Simulation summary

Formula & System & Theory & Remark & Result \\
\hline
amorphous 1:3:6 indium-gallium-zinc oxide & metal atom (of those within 4 Å) whose 1s level changes most at interstitial H (charge +1) & r2SCAN & such values missed their lab check; a learned potential made the glass; some sites aren't minima in HSE06; some sites include a lasting rearrangement of the glass & size of the quadrupole coupling C_Q of ⁶⁷Zn (mean over the 3 sites where it's bonded to 5 O) 15.2 MHz \\
amorphous 1:4:1 indium-gallium-zinc oxide & metal with a share of the trapped electrons at an O vacancy (charge 0) & LAK on r2SCAN geometries & such values missed their lab check; a learned potential made the glass; some sites include a lasting rearrangement of the glass & size of the quadrupole coupling C_Q of ⁶⁷Zn (mean over 4 sites where that is Zn) 26.9 MHz; size of the quadrupole coupling C_Q of ⁶⁷Zn (lowest of 4 sites where that is Zn) 14.6 MHz; size of the quadrupole coupling C_Q of ⁶⁷Zn (highest of 4 sites where that is Zn) 44.1 MHz; scatter (1σ) of the size of the quadrupole coupling C_Q of ⁶⁷Zn (over 4 sites where that is Zn) 14.5 MHz; size of the quadrupole coupling C_Q of ⁷¹Ga (mean over 44 sites where that is Ga) 21.9 MHz; size of the quadrupole coupling C_Q of ⁷¹Ga (lowest of 44 sites where that is Ga) 6.9 MHz \\
amorphous 1:1:2 indium-gallium-zinc oxide & nearest metal to an H on metal at interstitial H (charge -1) & r2SCAN & such values missed their lab check; a learned potential made the glass; some sites include a lasting rearrangement of the glass; most sites probably have a lower form & size of the quadrupole coupling C_Q of ⁶⁷Zn (mean over 22 sites where that is Zn) 20.8 MHz; size of the quadrupole coupling C_Q of ⁶⁷Zn (lowest of 22 sites where that is Zn) 5.6 MHz; size of the quadrupole coupling C_Q of ⁶⁷Zn (highest of 22 sites where that is Zn) 44.0 MHz; scatter (1σ) of the size of the quadrupole coupling C_Q of ⁶⁷Zn (over 22 sites where that is Zn) 9.4 MHz; size of the quadrupole coupling C_Q of ⁶⁷Zn (mean over the 16 sites where it's bonded to 3 O and 1 H) 22.1 MHz; size of the quadrupole coupling C_Q of ⁶⁷Zn (mean over the 5 sites where it's bonded to 4 O and 1 H) 18.8 MHz \\
amorphous 3:1:2 indium-gallium-zinc oxide & nearest metal to an H on metal at interstitial H (charge -1) & r2SCAN & such values missed their lab check; a learned potential made the glass; some sites aren't minima in HSE06; some sites include a lasting rearrangement of the glass; most sites probably have a lower form & size of the quadrupole coupling C_Q of ⁶⁷Zn (mean over 13 sites where that is Zn) 14.9 MHz; size of the quadrupole coupling C_Q of ⁶⁷Zn (lowest of 13 sites where that is Zn) 9.7 MHz; size of the quadrupole coupling C_Q of ⁶⁷Zn (highest of 13 sites where that is Zn) 24.1 MHz; scatter (1σ) of the size of the quadrupole coupling C_Q of ⁶⁷Zn (over 13 sites where that is Zn) 4.8 MHz; size of the quadrupole coupling C_Q of ⁶⁷Zn (mean over the 6 sites where it's bonded to 3 O and 1 H) 15.7 MHz; size of the quadrupole coupling C_Q of ⁶⁷Zn (mean over the 7 sites where it's bonded to 4 O and 1 H) 14.3 MHz \\